1. Sb_Ru substitutional defect in amorphous Ru<sub>70</sub>Ta<sub>30</sub>, mean value over the sites sampled: PBEsol on r2SCAN geometries (remark: the same calculation in r2SCAN missed its lab check; a learned potential made the glass; only 2 sites gave a value; sites were chosen for an easy hop of the host's atom) activation energy of the vacancy hop relative to Ru's own (barrier difference less binding) -0.97 eV